| Crystal | Case | Method | Remark | Initial-state contribution to the O 1s binding energy shift from the average over O atoms in the defect-free film [eV] | ΔEB(O 1s, initial state) with respect to the same site in the defect-free cell [eV] |
|---|---|---|---|---|---|
| a-InGaZnO4 | O atom (bonded to 1 In and 3 Zn; 3.74 Å from the defect) at an O vacancy holding one H (charge -1; as H on metal; the missing O was bonded to 1 In and 3 Zn; nearest metals Zn at 1.7 Å, Zn at 1.9 Å, Zn at 2.6 Å, In at 3.1 Å and Ga at 3.3 Å) | r2SCAN | not checked against measurements; a learned potential made the glass; metals trap two of the electrons, and in HSE06 such forms are almost never as stable as charge +1; without the cell's charged background, about 0.2 eV higher per unit of positive charge; with the core hole its sign may differ | 0.15 | 0.05 |